| crystal | space group | case | observed | functional | remark | elastic-constant Debye temperature T_D [K] |
|---|---|---|---|---|---|---|
| Ba2HfOS3 | No. 71 | - | - | PBEsol | - | 299.9 |
| ZrTaN2 | Pmma | - | - | PBEsol | - | 577.1 |
| YbI2 | No. 62 | - | - | r2SCAN | - | 126.6 |
| LuVPO | No. 51 | on the lattice of LuVAsO | - | PBEsol | - | 254.5 |
| MnAg3 | No. 221 | - | - | PBEsol | not the ground state | 237.0 |
| YbBr2 | No. 58 | - | - | HSE06 | - | 151.2 |
| LaC2 | No. 12 | - | - | r2SCAN | - | 341.7 |
| marcasite-type NiSe2 | - | - | NiSe2 (Pa-3): Debye temperature 297 K (calorimetric) | PBEsol | - | 294.9 |
| Cs2MgPb | No. 63 | - | - | r2SCAN | - | 96.79 |
| Sr2CdZnO2S2 | No. 156 | - | - | r2SCAN | - | 310.4 |
| K2ZnCl4 | No. 12 | - | - | PBEsol | - | 212.8 |
| VNi | I41/amd | - | - | SevenNet-0 (machine-learned potential) | - | 308.3 |
| ZrAu3 | No. 59 | - | - | PBEsol | - | 238.8 |
| CaSiOSe2 | No. 19 | - | - | r2SCAN | - | 305.9 |
| Pt10PbGe | No. 47 | on the lattice of Pt10SnPb | - | PBEsol | - | 193.3 |
| ScZr2As | No. 63 | - | - | PBEsol | - | 345.2 |